Computed values

Formula  Case  Functional  Remark  Mean F-Sr ICOHP (added F bonded to 2 Sr and 2 Ti, with at least one of those over 0.6 Å above it) [eV]  Mean F-Sr bond order ICOBI (added F bonded to 2 Sr and 2 Ti, with at least one of those over 0.6 Å above it)  Mean F-Ti ICOHP (added F bonded to 2 Sr and 2 Ti, with at least one of those over 0.6 Å above it) [eV]  Mean F-Ti bond order ICOBI (added F bonded to 2 Sr and 2 Ti, with at least one of those over 0.6 Å above it)
tetragonal SrTiO3(001) with TiO2 termination, initially bare, after exchange of 5.0 O/nm², each for 2 F  surface area of 1.21 nm² per cell  r²SCAN+rVV10  a rebuilt layer, which a real surface needn't reach; from a provisional projection; the slab may be too thin  -0.51  0.05  -2.20  0.24